crystal  space group  method  remark  relative energy vs. the R3m ordering with 17% heteroatomic pairs [meV/atom]
ScSb3Se6  R-3m  HSE06  doubtful: it includes the strain energy of another functional's geometry  2.225